{"formula": "TiNbGaC", "sg": "R-3m", "xc": "r2SCAN", "bulk modulus [GPa]": 167}